Simulation summary

r²SCAN run on a-InGaZnO4 model prepared by cooling at 270 K/ps, O atom (bonded to 1 In and 2 Ga; 3.95 Å from the defect) at an O vacancy (charge +2; the missing O was bonded to 2 In and 2 Zn; nearest metals Zn at 1.6 Å, Zn at 1.9 Å, In at 2.5 Å, In at 2.6 Å and Ga at 3.0 Å) (remark: such values missed their lab check; a learned potential made the glass; includes a lasting rearrangement of the glass) finished: ¹⁷O quadrupolar coupling constant C_Q = 3.95 MHz, quadrupolar asymmetry parameter η_Q = 0.82
r2SCAN ΔSCF on r2SCAN+rVV10 geometries run on α-cristobalite SiO2(101) with 4.9 single silanols per nm², N atom (in C6H18HfN3OZn; bonded to 2 C and Hf; one of 2 alike) of the adsorbed product of the step Zn-O-H* + Hf(NMe2)4 → Zn-O-Hf(NMe2)3* + HNMe2 (earlier: ZnMe2 binds at O-H and loses Me as CH4, then H2O replaces the grafted group's Me with OH, releasing CH4), coverage 0.61 per nm² (remark: not checked against measurements; the product may have lower forms) finished: N 1s binding energy shift relative to N bonded to 2 C and one Hf in gas-phase TDMAH = 0.69 eV, initial-state (IS) shift of the N 1s core-electron binding energy from that of N attached to 2 C and Hf in gaseous Hf[N(CH₃)₂]₄ = 1.12 eV, N 1s binding-energy shift due to final-state effects, relative to nitrogen bonded to 2 C and Hf in gaseous tetrakis(dimethylamido)hafnium = -0.43 eV
r2SCAN+rVV10 run on phosphosilicate glass with one P to eight Si (modelled as Si32P4O74), one N2 molecule, at one cell's bottleneck, in a ring of 11 Si, 1 P and 12 O atoms, centred 2.09 Å from the nearest atom of the undisturbed glass, closest contact N to O 2.52 Å, at the transition state (remark: the glass is a bond-switching model) finished: net Bader charge on the molecule = -0.02 e, separation of the bonded atoms in the molecule = 1.111 Å, maximum displacement magnitude among the glass matrix atoms = 0.57 Å, distortion energy of the glass matrix = 0.43 eV
r2SCAN+rVV10 run on hydroxylated monoclinic ZrO2(-111) with 4.5×10¹⁴ bridging OH/cm², after adsorbing 4.5×10¹⁴ HF/cm², cell area 1.33 nm² (remark: a rebuilt layer, which a real surface needn't reach) finished: mean atoms-in-molecules (AIM) charge by Bader partitioning for added F with Zr coordination number 1 = -0.76 e, mean F-Zr bond length for added F bonded to 1 Zr = 2.002 Å
r2SCAN ΔSCF on HSE06 geometries run on amorphous InGa3Zn2O8 capped with amorphous Al2O3, O atom (bonded to 2 Ga at 1.88 to 1.89 Å and 1 In at 2.07 Å; 1.1 Å into the amorphous InGa3Zn2O8 from the interface) in a stack (remark: atoms' shifts narrowly missed their lab check; one small model of the interface) finished: O 1s core-level shift with respect to the mean binding energy in the a-InGa3Zn2O8 interior = -0.06 eV
r²SCAN run on Cl substituting for Al at the coincidence interface of Al-terminated θ-CuAl2(001) with Ti(0001), lowest-energy site, 1 solute per 1.08 nm², 3:15 coincidence of surface cells, 15° rotation, Ti strained 0.1% and -3.6% (remark: an idealized interface, with no sites tried inside the Ti; the partner has distorted; the host has moments that may be an artifact; the interface was relaxed in a higher electronic state) finished: shortest Cl–Ti interatomic distance involving the solute = 2.37 Å, shortest Cl–Cu interatomic distance involving the solute = 2.71 Å, shortest Cl–Al interatomic distance involving the solute = 2.71 Å, m_Hirshfeld of the Cl solute = 0.00 μB, Voronoi atomic volume of segregated Cl = 17.7 Å³
ωB97M-V/SMD//B3LYP-D4 run on the aqueous cleavage of the B-F bond of [B(OH)F2-F]⁻ by water, 3 further explicit waters, in pure water, dissociative path (remark: this method missed its lab check; rough, as its top isn't a saddle) finished: gas-phase electronic contribution to the activation free energy at 25 °C = 7.2 kJ/mol, implicit solvation term in ΔG‡ (25 °C) = 49.9 kJ/mol, ΔZPE term of the free-energy barrier ΔG‡ at 25 °C = -1.0 kJ/mol, thermal enthalpy correction to ΔG‡ (excluding ZPE) at 25 °C = 4.0 kJ/mol, entropic component of the activation free energy (−TΔS, 25 °C) = 31.0 kJ/mol
RPBE + transition-state theory with r2SCAN vibrations run on atomic vacancy on the (10-11)-oriented surface of HCP ruthenium, non-reconstructed surface, lowest-γ termination (remark: the same calculation in r2SCAN missed its lab check on pure metals' adatoms) finished: log10 of the surface-defect hopping diffusivity in cm²/s at 300 °C, transverse to [010] = -12.5, log10 of the in-plane surface mass-transfer diffusivity δD perpendicular to [010] in cm³/s at 100 °C = -41.2, log10 of the in-plane surface mass-transfer diffusivity δD perpendicular to [010] in cm³/s at 300 °C = -29.7, log10 of the in-plane surface mass-transfer diffusivity δD perpendicular to [010] in cm³/s at 400 °C = -26.5
HSE06-D3//r2SCAN+rVV10 run on TaCl5 on hydroxylated bixbyite Y2O3(111) with 3.1 bridging OH per nm², undissociated, 0.52 molecules/nm² (remark: not checked against measurements; at best metastable, as a reacted form is lower in r2SCAN+rVV10; a bond of the surface opens) finished: E_ad (negative values indicate attraction to the surface) = -4.52 eV
RPBE//r2SCAN+rVV10 run on rearranged form of bare monoclinic HfO2(001), after replacing 8.5 O per nm² by S, reaction O(surface) + H2S(g) → S(surface) + H2O(g), cell area 1.05 nm² (remark: not checked against measurements; a rebuilt layer, which a real surface needn't reach) finished: average ΔE of reaction over the coverage range from zero to the present coverage = 0.39 eV, mean energy change of the reaction on going from 5.7 nm⁻² to this coverage = 0.96 eV
r2SCAN+rVV10 on r2SCAN geometries run on an extra Pb atom in amorphous SiO2, Fermi level at mid-gap (remark: not checked against measurements; a learned potential made the glass) finished: equilibrium charge state = 1 e
HSE06 (partly with r2SCAN force constants) + Boltzmann transport (3- and 4-phonon scattering) run on MgO (space group Fm-3m) (remark: not checked against measurements) finished: phonon thermal conductivity of the isotopically pure crystal at 300 K = 62.1 W m-1 K-1
ωB97M-V//ωB97X-D3(BJ) run on the gas-phase reaction SiCl3(CH2CH2CH3) + SiH(OSiH3)3 → SiHCl2(CH2CH2CH3) + SiCl(OSiH3)3, second reactant: a molecular model of a hydride; surface modeled: silica finished: Eckart tunneling correction factor for the highest transition state at 100 °C = 1, Eckart tunneling correction factor for the highest transition state at 200 °C = 1, Eckart tunneling correction factor for the highest transition state at 300 °C = 1, Eckart tunneling correction factor for the highest transition state at 400 °C = 1
transition-state theory on rev-vdW-DF2//r2SCAN+rVV10 run on amorphous Si3N4 with 4.3 NH2 and 4.3 NH per nm², reaction CH3O3S* + H2 → MeSO3H + H* at a full inhibitor layer of methanesulfonic acid (bound by MeSO3H + NH2* → CH3SO3* + NH3; 3.4 per nm²), 1.16 nm² cell, gas at 10 Pa (remark: r2SCAN+rVV10 missed its lab check on layers' densities and losses; its edge-sharing tetrahedra may be unusually reactive; one patch of a glass that a learned potential made; the slab has a lower form) finished: Arrhenius parameter E_a for the rate constant from the adsorbed state at 250 °C = 2.10 eV, log10 of the forward rate constant from the adsorbed state (s⁻¹) at 250 °C = -10.6, log10 of the backward rate constant (s⁻¹) at 250 °C = 0.8, Arrhenius activation energy for product desorption into the gas phase at 250 °C = 0.49 eV, log10 k in s⁻¹ for the product desorption step at 250 °C = 11.3, log10 of the reaction probability per surface collision at 250 °C = -23.4
optB88-vdW//rev-vdW-DF2 run on dissociation of adsorbed CH3CHCH into adsorbed CH3CCH and H on Mo(110) (remark: the same calculation in rev-vdW-DF2 missed its lab check; no saddle, as the path falls straight to the products; the top lies below the separated reactants or products) finished: forward barrier on the proposed reaction coordinate, measured from the adsorbed reactant = -0.01 eV
B2GP-PLYP-D3(BJ)//ωB97X-D3(BJ) run on gas-phase dissociative electron attachment e⁻ + Ga(vinyl) → Ga + C2H3⁻ (remark: not checked against measurements) finished: thermochemical onset at 0 K = 2.48 eV
HSE06 (relaxed in HSE06) run on an O vacancy in amorphous In2O3, Fermi level at the conduction band minimum, against ½O2 (remark: a learned potential made the glass; not checked against measurements) finished: σ(E_f) at the most stable site across samples, q = +2 = 0.17 eV, σ(E_f) at the most stable site across samples, q = 0 = 0.19 eV
ωB97M-V without VV10//ωB97X-D3(BJ) run on gaseous WHCl, name: chlorohydridotungsten (remark: not checked against measurements) finished: static isotropic electronic polarizability α_iso = 9.67 Å³
RPBE on r2SCAN geometries run on Ti3SiC2 (space group P63/mmc), Ru on Ti's site, the lowest of the inequivalent sites (remark: not checked against measurements) finished: heat of solution of ruthenium (references: bulk Ru and bulk Ti) = 1.85 eV
PBEsol run on Pt (space group Fm-3m), freestanding [100]-oriented nanowire, 1.48 nm in diameter,, 45 atoms/cell finished: average bond length change upon relaxation from the ideal cut = -1.1 %, largest center-to-center distance between atoms across the nanowire = 13.7 Å
r2SCAN + a Boltzmann size-effect model run on Li2RhGa (space group F-43m), J ⟂ [110] within the (001) surface plane, single crystal, Fuchs-Sondheimer-type diffuse surfaces with p = 0 (remark: not checked against measurements; its bulk resistivity comes from a calculation that missed its lab check) finished: ρ_film (5 nm, 295 K) = 18.9 micro-ohm cm, ρ_film (10 nm, 295 K) = 13.8 micro-ohm cm, ρ_film (20 nm, 295 K) = 10.9 micro-ohm cm
r2SCAN ΔSCF run on amorphous 2:3:1 indium-gallium-zinc oxide, Ga atom (with a share of the trapped electrons; neighbours O at 1.94, 2.01 and 2.05 Å; nearest metal In at 2.68 Å; 1.8 Å from the defect) at an O vacancy holding one H (charge -1; as H on metal; the missing O was bonded to 1 In and 2 Ga; nearest metals Ga at 1.8 Å, Ga at 1.8 Å, In at 2.1 Å, Ga at 3.6 Å and Ga at 3.6 Å) (remark: not checked against measurements; a learned potential made the glass; it may ionize in a larger cell; metals trap two of the electrons, and in HSE06 such forms are almost never as stable as charge +1; without the cell's charged background, about 0.2 eV higher per unit of positive charge) finished: core-electron binding energy shift ΔCEBE of Ga 2p from the Ga mean in the defect-free film = -0.49 eV
DD-PBE0 on HSE06 geometries run on Si-I, Ge–C complex (Ge_Si–C_i), charge -1, spin 1/2, about Cs symmetry, nucleus: Si with 1 C at 1.76 Å and 2 Si at 2.28 Å, with the most spin (remark: the isotropic part lacks core polarization) finished: ²⁹Si a_iso = -101 MHz, ²⁹Si anisotropic hyperfine parameter b (with A∥ = a + 2b) = -38.0 MHz
HSE06 run on three-Ga-backed N dangling-bond trap near the Al2SiO5-on-GaN(0001) interface, at a depth of 1.2 Å in GaN, measured from interface 2 between its N face (000-1) and Al2SiO5 (remark: one site in one model) finished: total spin magnetisation in charge state +1 = 2 μB, closest-neighbor bond length of the N atom, to Ga, charge state +1 = 1.923 Å, IAO charge on the nitrogen atom (q = +1) = -0.56 e, maximum Hirshfeld spin moment on a single atom (N), charge state +1 = 0.77 μB